Calculations on Co diffusion along the coincidence interface of Cu(001) with TiN(001) (matched at 13:9 surface cells, rotated by 33.7°, TiN strained by 1.5% and 1.5%) with RPBE (remark: the same calculation in r2SCAN missed its lab check; an idealized interface; may depend on the cell's width) yield a segregation energy referenced to the solute's lowest-energy site in bulk Cu (negative values favor segregation) of -0.48 eV.

With DD-PBE0 on HSE06 geometries, we obtain for a Mn_Ti center in anatase TiO2 (I41/amd) (charge 0, spin 3/2, about D2d symmetry, nucleus: Mn with 6 O at 1.89 to 1.90 Å, part of the defect and with the most spin) (remark: transition-metal guests' couplings missed their lab check; the orbital term is left out, and may be large) a ⁵⁵Mn isotropic hyperfine coupling constant of -128 MHz and a ⁵⁵Mn anisotropic hyperfine coupling b (A∥ = a + 2b) of 0.41 MHz.

With HSE06 + one-dimensional multiphonon theory, we obtain for a nearest-neighbor Li_Ga–V_O pair in beta-Ga2O3 (C2/m) (on the O site with 3 Ga neighbours at a mean 1.91 Å and the Ga site with 6 O neighbours at a mean 2.00 Å, net spin 1 μB at charge -1 and 0 μB at charge -2, in a metastable form at charge -2) (remark: one charge is never the lowest (negative U); the host also self-traps holes; from an extrapolated curve; other routes probably dominate; such values missed their lab check badly, and real capture can be far faster) a direct NMP hole capture cross section, 300 K, charge state -2 of 1.1e-19 cm², a direct NMP hole capture cross section, 150 K, charge state -2 of 1.5e-20 cm², a direct NMP hole capture cross section, 450 K, charge state -2 of 8.2e-19 cm², a hole capture coefficient Cp at room temperature by direct multiphonon capture, initial charge state -2 of 6.6e-13 cm³/s and a thermal activation energy of σp near 300 K, hole capture by the defect in charge state -2 of 0.11 eV.

Calculations on a Mo_i center in triclinic ordered GeSe0.75S0.25 (P-1) (an ordered alloy) with HSE06 (remark: a lower state may be missing; a further charge may be stable; this method missed its lab check) yield a highest thermodynamically stable charge state of 3 e and a lowest stable charge state of -2 e.